Crystal, System, Method, Remark, "Offset of the highest occupied level from that of the polar Pca2_1 phase, aligned at the anions [eV]", "CBM position referenced to the CBM of the polar Pca21 phase, using anion alignment [eV]"
"(Al,Sc):HfO₂, tetragonal P42/nmc, 3.12% Al plus 3.12% Sc cation-site substitution with compensating vacancies on 1.56% of O sites", "fully relaxed Hf₃₀AlScO₆₃ supercell, one special quasi-random structure", HSE06 on r2SCAN+rVV10 geometries, "not checked against measurements; the tetragonal cell is distorted, and is tetragonal only on average", -0.05, 0.55
"antipolar Pbca phase of ZrO₂ with 6.25% of the cations replaced by Y, another 3.12% by Ce and 1.56% of the O atoms removed for charge compensation", "fully relaxed Zr₂₉Y₂CeO₆₃ supercell, one special quasi-random structure", HSE06 on r2SCAN+rVV10 geometries, not checked against measurements, -0.10, 0.23
"antipolar Pbca phase of ZrO₂ with 6.25% of the cations replaced by La, another 3.12% by Ge and 1.56% of the O atoms removed for charge compensation", "fully relaxed Zr₂₉La₂GeO₆₃ supercell, one special quasi-random structure", HSE06 on r2SCAN+rVV10 geometries, not checked against measurements, -0.07, -0.23
"antipolar Pbca phase of Hf₀.₅Zr₀.₅O₂ with 6.25% of the cations replaced by Gd, another 3.12% by Ge and 1.56% of the O atoms removed for charge compensation", "fully relaxed Zr₁₅Hf₁₄Gd₂GeO₆₃ supercell, one special quasi-random structure", HSE06 on r2SCAN+rVV10 geometries, not checked against measurements; 4f levels left out, -0.14, -0.03
"tetragonal ZrO₂ (P42/nmc) with cation sites 3.12% occupied by Sn and O sites 1.56% vacant, uncompensated", "fully relaxed Zr₃₁SnO₆₃ supercell, one special quasi-random structure", HSE06 on r2SCAN+rVV10 geometries, not checked against measurements, 0.01, 0.37
"antipolar Pbca phase of Hf₀.₅Zr₀.₅O₂ with 12.5% of the cations replaced by Gd, another 6.25% by Ge and 3.12% of the O atoms removed for charge compensation", "fully relaxed Hf₁₃Zr₁₃Gd₄Ge₂O₆₂ supercell, one special quasi-random structure", HSE06 on r2SCAN+rVV10 geometries, not checked against measurements; 4f levels left out, -0.01, 0.02
"orthorhombic antipolar ZrO₂ (space group No. 61, Pbca) containing scandium on 3.12% and tantalum on 3.12% of its cation sites", "fully relaxed Zr₃₀ScTaO₆₄ supercell, one special quasi-random structure", HSE06 on r2SCAN+rVV10 geometries, not checked against measurements, -0.12, -0.13
antipolar orthorhombic (Pbca) HfO2 with Sm on 18.8% of the cation sites and compensating vacancies on 4.69% of the O sites, "stress-free, one quasi-random Hf26Sm6O61 cell", HSE06 on r2SCAN+rVV10 geometries, not checked against measurements; the polar phase is strongly distorted; a more distorted form of the stress-free antipolar phase is lower; 4f levels left out, -0.04, 0.02
tetragonal (P42/nmc) ZrO2 with In on 6.25% of the cation sites and compensating vacancies on 1.56% of the O sites, "stress-free, one quasi-random Zr30In2O63 cell", HSE06 on r2SCAN+rVV10 geometries, not checked against measurements, -0.13, 0.15
"vacancy-compensated Ni-doped HfO₂ in the antipolar Pbca structure, 9.38% Ni on cation sites, 4.69% V_O on O sites", "fully relaxed Hf₂₉Ni₃O₆₁ supercell, one special quasi-random structure", HSE06 on r2SCAN+rVV10 geometries, not checked against measurements; an electronic state is unsure, -0.26, -0.32
co-substituted antipolar Pbca-ZrO₂ with Ga at a cation fraction of 6.25% and F at an anion fraction of 3.12%, "fully relaxed Zr₃₀Ga₂O₆₂F₂ supercell, one special quasi-random structure", HSE06 on r2SCAN+rVV10 geometries, not checked against measurements, 0.03, -0.26
"aluminum-doped tetragonal ZrO₂ (P42/nmc), 6.25% of cation sites, with O vacancies on 1.56% (compensating) plus 3.12% (uncompensated) of O sites", "fully relaxed Zr₃₀Al₂O₆₁ supercell, one special quasi-random structure", HSE06 on r2SCAN+rVV10 geometries, not checked against measurements, -0.14, 0.26
"non-polar orthorhombic (Pbcn) HfO2 with Ce on 12.5% of the cation sites, with the dopants filling adjacent cation planes in turn, normal to the polar phase's b axis", Hf₂₈Ce₄O₆₄ cell at its equilibrium lattice parameters, HSE06 on r2SCAN+rVV10 geometries, not checked against measurements, -0.29, -0.30
"gallium and scandium co-doped monoclinic Hf₀.₅Zr₀.₅O₂ (P21/c) on 3.12% and 3.12% of cation sites respectively, with 1.56% of O sites vacant for charge compensation", "fully relaxed Hf₁₅Zr₁₅GaScO₆₃ supercell, one special quasi-random structure", HSE06 on r2SCAN+rVV10 geometries, not checked against measurements, 0.02, 0.23
"O-deficient, La-doped monoclinic Hf₀.₅Zr₀.₅O₂ (P21/c), 6.25% of cation sites holding La and 1.56% of O sites empty for charge neutrality", "fully relaxed Hf₁₅Zr₁₅La₂O₆₃ supercell, one special quasi-random structure", HSE06 on r2SCAN+rVV10 geometries, not checked against measurements, -0.01, 0.01
"HfO₂ in the centrosymmetric orthorhombic Pbcn structure with yttrium and scandium substituting for 3.12% and 3.12% of the cations, respectively, and charge-balancing vacancies at 1.56% of the oxygen positions", "fully relaxed Hf₃₀YScO₆₃ supercell, one special quasi-random structure", HSE06 on r2SCAN+rVV10 geometries, not checked against measurements, -0.36, 0.02